First-principles data

Formula	Space group	Case	Theory	Result
CaZr(BO3)2	#176	-	DD-r2SCANH with spin-orbit coupling	DD-r²SCANH direct–fundamental gap difference E_g,dir − E_g 0.00 eV
Cs2NaInH6 (cesium sodium indium hydride)	#166	gap: G0W0, wavelength: 589, thickness: 500	r2SCAN with independent particles and G0W0's gap, at long wavelengths	long-wavelength refractive index (IPA) 1.78; Δn(ω→0) in the IPA 0.003
HgAl(CO3)2	R-3	-	r²SCAN	E_f -1.6 eV atom⁻¹
I-Cu2WS4	-	-	DD-r2SCANH with spin-orbit coupling	DD-r²SCANH direct–fundamental gap difference E_g,dir − E_g 0.35 eV
LiCrTcO4 (lithium chromium technetium oxide)	#51	-	r2SCAN+U	maximum atomic magnetic moment μ_max 2.43 μB; μ_0M 0.00 T; ferromagnetic stabilization energy relative to the lowest competing magnetic order -110 meV per magnetic atom
La2NiFeO6 (lanthanum nickel iron oxide)	#148	double counting: following, kelvin: 600	PBEsol+DMFT at 600 K	smaller of the magnetic-ion shares of the valence and conduction band edge states in DMFT, taken as 0 when no gap exists or a wide band sets it 0.0 %
Fe2Mo3O12	Pm	element: Fe	r²SCAN	⁵⁷Fe Δδ_IS (max − min over sites) 0.07 mm/s; ⁵⁷Fe Mössbauer quadrupole splitting ΔE_Q 0.97 mm/s
BaGa2GeSe6	P3	no spin	HSEsol	cell volume per atom 26 A^3/atom